B2 CoSi, copper-for-cobalt substitution (Cu(Co)), 1/16 substitution
functional: GGA-PBEsol
substitution energy E_sub: 1.64 eV

Ta2WMo8 (C2/m), (001) surface, 13.6 Å film
functional: EAM (force field)
surface formation energy: 2.64 J/m^2

monoclinic Ca1 La1 O4 (No. 8)
functional: MACE-MPA-0 (machine-learned potential)
E_form: -2.57 eV/atom

monoclinic Hf3 N4 (No. 12), zirconium-for-hafnium substitution (Zr(Hf)) (site 2 of 2), 1/12 substitution
functional: GGA-PBEsol
substitution energy E_sub: 0.15 eV

orthorhombic Ca2 Cu3 O5 (No. 65)
functional: r2SCAN meta-GGA
unit-cell parameter a: 3.856 Å
b-axis length: 19.05 Å
lattice constant c: 3.191 Å
crystallographic density D_x: 4.970 g/cm^3
mean NN distance: 2.016 Å
shortest interatomic distance: 1.878 Å

monoclinic Al5 As7 In3 P1 (No. 6), neutral arsenic antisite on the indium site (As(In)) (site 2 of 3), 32-atom supercell, referenced to the pure elements
functional: SCAN
remark: doubtful: it includes the strain energy of another functional's geometry
ΔE_f: 1.89 eV

trigonal Cu2 P2 U1 (No. 164), (11-20) slab, film thickness 5.8 Å
functional: GGA-PBEsol
workfunction: 3.76 eV

TaNb3Pt12 (Fmm2)
functional: N12
remark: doubtful: it includes the strain energy of another functional's geometry
E_form: -0.67 eV/atom

orthorhombic Cd4 Se1 Te3 (No. 38)
functional: DFT-LDA
bulk elastic modulus: 47 GPa

trigonal Al5 Cu1 Ti4 (No. 156), neutral aluminum-site vacancy (V(Al)) (site 4 of 5), supercell of 40 atoms
functional: vdW-DF2
electronic DOS in a window of about ±0.4 eV centered on the Fermi energy: 0.850 states/eV per atom

WPd3Cu2 (P4/mmm), Ti substituting for W, 1 in 4
functional: r2SCAN meta-GGA
unit-cell parameter a: 2.786 Å
lattice constant c: 10.71 Å
⟨d⟩ from the doped site to its 12 NNs: 2.752 Å
lattice volume change on a per-atom basis: 0.120 %

tetragonal Mg5 Pt1 Rh4 (No. 123), palladium-for-platinum substitution (Pd(Pt)), 1/4 substitution
functional: r2SCAN meta-GGA
unit-cell parameter a: 3.098 Å
lattice constant c: 15.50 Å
⟨d⟩ from the doped site to its 8 NNs: 2.727 Å
lattice volume change on a per-atom basis: 0.102 %